formula; space group; functional; result
triclinic K2TlMnI6; P1; HSE06; theoretical band-gap energy 0.13 eV
PuSe; R-3m; r²SCAN; DOS at E_F with SOC 0.61 per eV per atom
Pd5CuGe; C2/c; r²SCAN; mean imaginary dielectric constant ε₂ due to interband transitions at wavelengths of 800 to 2500 nm 44
Hg2Tl6Te3; P-1; r2SCAN+rVV10; E_form -0.22 eV/atom